Calculated properties

DFT (PBEsol) run on La4O (R-3m), N-on-O substitution (N_O), 1-in-7 replacement finished: density of states within about 0.4 eV of the Fermi energy = 1.079 states/eV per atom
r2SCAN meta-GGA run on TaIrNiZn (I-4m2), Pt substituting for Ir, 1 in 8 finished: density of states within about 0.4 eV of the Fermi energy = 0.569 states/eV per atom
DFT (PBEsol) run on Pd3Ni7 (P-6m2), Ag substituting for Ni (site 2 of 4), 14.3% Ag finished: density of states within about 0.4 eV of the Fermi energy = 1.525 states/eV per atom, spin polarization around the Fermi energy = -56.13 %, total magnetization of the cell = 4.573 μB, maximum local spin moment = 0.803 μB
DFT (PBEsol) run on La2Au4Al3Si (P-4m2) finished: density of states within about 0.4 eV of the Fermi energy = 0.501 states/eV per atom
DFT (PBEsol) run on Be4BiP4Sb3Sn4 (P1) finished: density of states within about 0.4 eV of the Fermi energy = 0.060 states/eV per atom, mixing enthalpy with respect to Cc BeSnPBi and Cc BeSnPSb = 1.077 meV per atom
r2SCAN meta-GGA run on PtSe4Y5 (Fmmm), P-on-Se substitution (P_Se) (site 1 of 2), 1-in-12 replacement finished: density of states within about 0.4 eV of the Fermi energy = 0.529 states/eV per atom
AM05 run on Ti3TaCoAl5 (P4mm), neutral Ta vacancy, 40-atom cell finished: density of states within about 0.4 eV of the Fermi energy = 0.742 states/eV per atom, maximum local spin moment = 0.004 μB
r²SCAN+D3(BJ) run on Mo3S7TaTe (P3m1), As-on-S substitution (As_S) (site 1 of 7), 1-in-28 replacement finished: density of states within about 0.4 eV of the Fermi energy = 0.222 states/eV per atom